Computed values

GGA-PBEsol run on Al2BaMoO9Sr2 in #164 finished: average high-frequency dielectric constant = 5.150, long-wavelength index of refraction (isotropic average) = 2.269
SOGGA run on AgAlO2 in Pna21, +3.6% shear strain between [001] and [010] (remark: doubtful) finished: average high-frequency dielectric constant = 4.509, long-wavelength index of refraction (isotropic average) = 2.123
GGA-PBEsol run on BaO6RaSnZr in #216 finished: average high-frequency dielectric constant = 4.705, long-wavelength index of refraction (isotropic average) = 2.169, refractive index difference n_e − n_o = 0.000
r2SCAN+D4 run on LaBiO2S in P21/m finished: average high-frequency dielectric constant = 5.923, long-wavelength index of refraction (isotropic average) = 2.434
GGA-PBEsol run on Mg6O3SSe2 in #1, under an applied pressure of 6 GPa finished: average high-frequency dielectric constant = 4.818, long-wavelength index of refraction (isotropic average) = 2.195
r²SCAN run on MgCdSi2Sb4 in I-4 (remark: doubtful) finished: average high-frequency dielectric constant = 12.69, long-wavelength index of refraction (isotropic average) = 3.562
r2SCAN+D3(BJ)-ATM run on CaN4SrTi2 in #99 (remark: doubtful) finished: average high-frequency dielectric constant = 7.370, long-wavelength index of refraction (isotropic average) = 2.715
r²SCAN run on Li2SrSnTe4 in I-42m (remark: doubtful) finished: average high-frequency dielectric constant = 6.719, long-wavelength index of refraction (isotropic average) = 2.592
r²SCAN run on CsMg2P2Rb in #99 finished: average high-frequency dielectric constant = 5.613, long-wavelength index of refraction (isotropic average) = 2.369
r²SCAN run on GeHf2O8Sn in #119 finished: average high-frequency dielectric constant = 4.186, long-wavelength index of refraction (isotropic average) = 2.046, refractive index difference n_e − n_o = 0.140
r²SCAN run on lead zirconium oxide in #11 finished: average high-frequency dielectric constant = 5.742, long-wavelength index of refraction (isotropic average) = 2.396; vs measured: PbZrO3 (Pbam): electronic permittivity = 4.8, refractive index = 2.18 (at 589 nm, middle principal value)
r2SCAN+D3(BJ)-ATM run on BaClO2Sb in #63 finished: average high-frequency dielectric constant = 3.805, long-wavelength index of refraction (isotropic average) = 1.950
GGA-PBEsol run on P3SbSi2Zn2 in #5 (remark: doubtful) finished: average high-frequency dielectric constant = 12.65, long-wavelength index of refraction (isotropic average) = 3.557
BLYP run on Cl6LiRbSn in #149 finished: average high-frequency dielectric constant = 2.635, long-wavelength index of refraction (isotropic average) = 1.623, refractive index difference n_e − n_o = -0.081
GGA-PBEsol run on NaGaIn2F6 in R-3m finished: average high-frequency dielectric constant = 3.469, long-wavelength index of refraction (isotropic average) = 1.863, refractive index difference n_e − n_o = 0.000
r²SCAN run on STeTl in #1 (remark: doubtful) finished: average high-frequency dielectric constant = 10.12, long-wavelength index of refraction (isotropic average) = 3.181